| formula | space group | case | method | remark | Q (V_Ta mechanism, equilibrium, Ta-rich, from the most stable site) [eV] | N-rich equilibrium activation enthalpy of diffusion via V_Ta, with its most stable site as the zero of energy [eV] |
|---|---|---|---|---|---|---|
| TaN | P-62m | dissolved Li, rich limits set by the pure elements or spontaneous vacancies, ignoring other compounds | RPBE on r²SCAN geometries | the same calculation in r2SCAN missed its lab check; may not be converged with the cell's size; this route is in doubt | 6.47 | 4.51 |